Cu2GeS4Zn (Pmn2_1), at 12 GPa
functional: SevenNet-0 (machine-learned potential)
volume per atom: 16.8 A^3/atom